Computed values

zirconium gold tin carbide (Zr4AuSnC2) (space group P-6m2) by r2SCAN => saturation magnetic polarisation Js 0.043 T, degree of spin polarisation at the Fermi energy -3 %
AgGa2Sn (space group C2/c) by r2SCAN => absorptive part of the interband relative permittivity at 0.5 eV 178, absorptive part of the interband relative permittivity at 0.75 eV 99, absorptive part of the interband relative permittivity at 1 eV 68, absorptive part of the interband relative permittivity at 1.25 eV 44, absorptive part of the interband relative permittivity at 1.5 eV 35, absorptive part of the interband relative permittivity at 2 eV 22
zirconium molybdenum boride (Zr2MoB2) (space group P4/mbm) by r2SCAN => plasma frequency ωp 4.51 eV, Fermi velocity vF (rms) 4.54 ×10⁵ m/s, interconnect figure of merit ρλ 11.6 ×10⁻¹⁶ Ω m², smallest intraband plasma frequency 3.86 eV, largest principal plasma frequency 5.60 eV, resistivity × MFP along the best axis 7.54 ×10⁻¹⁶ Ω m²
Mn12O7F17 (space group P1) by r2SCAN+U => first-order pressure coefficient of the electronic gap 14.4 meV/GPa, calculated volume deformation potential of the band gap aV -1.44 eV, calculated derivative of the smallest direct gap with respect to ln V -1.34 eV, normalized volume derivative of the magnetic moment, (V/M)(dM/dV) 0.12, bulk modulus (K) 100 GPa